First-principles data

- rhombohedral SnGeSi<sub>3</sub> in R3m: r2SCAN V/N 23 A^3/atom
- Zn3InAlSe5S in R3: PBEsol hole conductivity effective mass (directional harmonic mean) 0.405 m0, polycrystalline shear modulus in the Voigt-Reuss-Hill approximation 23.93 GPa, aggregate Young's modulus Y (VRH) 61.21 GPa, elastic stiffness constant C<sub>11</sub> 75.80 GPa, elastic stiffness constant C<sub>12</sub> 32.64 GPa, elastic stiffness constant C<sub>13</sub> 24.16 GPa
- Ti2GaN in R-3m: WC density of states N(E) averaged over approximately E<sub>F</sub> ± 0.2 eV 0.433 states/eV per atom, mean Fermi velocity ⟨v<sub>F</sub>⟩ 3.154 10⁵ m/s
- tetragonal YPd<sub>5</sub>Te in P4/mmm: WC calculated energy band gap 0.0 eV